DFT results

1. C on O's site with added H near the interface of amorphous Al2O3 on amorphous In3GaZn2O8, 5.3 Å into the amorphous In3GaZn2O8 from interface 1: DFT-HSE06 (remark: one site in one model; includes a wider rearrangement of the stack; an unsure charge correction; the passivant doesn't stay bonded at the defect; its depth differs with its charge; not checked against measurements) E_bind (> 0 if bound) relative to interstitial H 5.3 Å into amorphous In3GaZn2O8, EF at VBM (a-In3GaZn2O8) -0.57 eV, Eb (positive if bound) vs. interstitial H 5.3 Å into amorphous In3GaZn2O8, EF at mid-gap of amorphous In3GaZn2O8 -0.57 eV, binding energy (positive if bound) relative to interstitial H 5.3 Å into the amorphous In3GaZn2O8, Fermi level at the CBM of amorphous In3GaZn2O8 -0.57 eV